Computed values

alpha-Ga2O3 (R-3c), interstitial H by the study of a defect in HSE06 (with r²SCAN's lattice and size correction) => H⁺ interstitial formation energy at the valence band edge with respect to gas-phase H2 (HSE06 hybrid functional) -1.87 eV
Al2Ge5O13 (P-1), interstitial H by the study of a defect in HSE06 (with r²SCAN+rVV10's lattice and size correction) => H⁺ interstitial formation energy at the valence band edge with respect to gas-phase H2 (HSE06 hybrid functional) -1.79 eV
Sn4Pd2CdCaO12 (Pmmm), interstitial H by the study of a defect in HSE06 (with r²SCAN+rVV10's lattice and size correction) => H⁺ interstitial formation energy at the valence band edge with respect to gas-phase H2 (HSE06 hybrid functional) 0.79 eV